Calculated properties

monoclinic β polymorph of Ga₂O₃ (C2/m) with Ga-site Ce doping (site fraction 8.33%, dopant density 3.2×10²¹/cm³), periodically repeated neutral dopants, site with 6 O neighbors, r2SCAN lattice constants of the pristine host, no SOC by LAK on r²SCAN geometries (remark: not checked against measurements; dopant states pin the Fermi level, so the carrier count is an estimate) -> cell volume times rms matrix element of the dopant potential between conduction states separated by 0.87 Å⁻¹ and lying 1.74 eV from the band edge 29 eV Å³
ZnO (P63mc) at a doping level of 1.2×10²¹ cm⁻³ (2.78% substitution of O by S), periodic dopants in charge state q = 0, undoped lattice parameters from r2SCAN, w/o SOC by TASK on r²SCAN geometries (remark: not checked against measurements) -> cell volume times rms matrix element of the dopant potential between conduction states separated by 0.60 Å⁻¹ and lying 1.05 eV from the band edge 45 eV Å³
Ge (Fd-3m) substitutionally doped with 1.4×10²¹ cm⁻³ Sb (3.12 at.%), periodically doped with neutral impurities, r2SCAN cell parameters from before doping, excluding SOC, CB edge read at the L point by HSE06 on r²SCAN geometries (remark: not checked against measurements) -> cell volume times rms matrix element of the dopant potential between conduction states separated by 1.11 Å⁻¹ and lying 0.03 eV from the band edge 12 eV Å³
SiGe (F-43m) at a substitutional Pb doping level of 7.3×10²⁰ cm⁻³ (Si-site dopant fraction x = 3.12%), periodically doped ordered alloy, neutral impurities, r2SCAN cell parameters from before doping, excluding SOC by LAK on r²SCAN geometries (remark: not checked against measurements) -> cell volume times rms matrix element of the dopant potential between conduction states separated by 0.57 Å⁻¹ and lying 0.04 eV from the band edge 44 eV Å³
InGaZnO₄:Al (R3m, 11.1% substitution on the In site, [Al] = 1.4×10²¹ cm⁻³), Ga and Zn ordered into separate layers, periodic impurities in the neutral charge state, lattice vectors from r2SCAN before doping, SOC off by HSE06 on r²SCAN geometries (remark: not checked against measurements) -> cell volume times rms matrix element of the dopant potential between conduction states separated by 0.73 Å⁻¹ and lying 1.51 eV from the band edge 51 eV Å³
3C-SiC (F-43m) with P on 0.926% of the C sites (4.5×10²⁰ cm⁻³), periodic array of neutral dopants, at the undoped r2SCAN lattice, no spin-orbit coupling by LAK on r²SCAN geometries (remark: not checked against measurements) -> cell volume times rms matrix element of the dopant potential between conduction states separated by 1.44 Å⁻¹ and lying 0.00 eV from the band edge 82 eV Å³
P42/mnm SnO₂ containing 8.6×10²⁰ Nb atoms/cm³ in place of 3.12% of the Sn atoms, periodic dopants in charge state q = 0, undoped lattice parameters from r2SCAN, w/o SOC by LAK on r²SCAN geometries (remark: not checked against measurements; dopant states pin the Fermi level, so the carrier count is an estimate) -> cell volume times rms matrix element of the dopant potential between conduction states separated by 0.66 Å⁻¹ and lying 1.28 eV from the band edge 80 eV Å³
cubic SiC (3C, F-43m) with 3.7% of the silicon atoms replaced by germanium (1.8×10²¹ cm⁻³), periodic dopants in charge state q = 0, undoped lattice parameters from r2SCAN, w/o SOC by TASK on r²SCAN geometries (remark: not checked against measurements) -> cell volume times rms matrix element of the dopant potential between conduction states separated by 0.96 Å⁻¹ and lying 0.89 eV from the band edge 6 eV Å³
β polymorph of Ga₂O₃ (C2/m) with 9.5×10²⁰ hafnium atoms per cm³ in place of 2.5% of its gallium atoms, periodically repeated neutral dopants, site with 6 O neighbors, r2SCAN lattice constants of the pristine host, no SOC by HSE06 on r²SCAN geometries (remark: not checked against measurements) -> cell volume times rms matrix element of the dopant potential between conduction states separated by 0.67 Å⁻¹ and lying 1.19 eV from the band edge 15 eV Å³